Within HSEsol, K2PdAs2 (space group Cmcm) is found to have a volume of 28 Å³/atom.
BaHg2Sn2 (space group P6_3/mmc, No. 194) was studied in DFT (r2SCAN), where its formation energy equals -0.4 eV/atom.
Within DD-r2SCANH with spin-orbit coupling, Mg2SiSe4 (space group I-42m, No. 121) is found to have an excess of the least direct gap over the band gap by DD-r2SCANH of 0.18 eV.
Within GW (G0W0 from r2SCAN), (H3O)LiSO4 (space group R3, No. 146) is found to have a calculated band gap of 9.3 eV.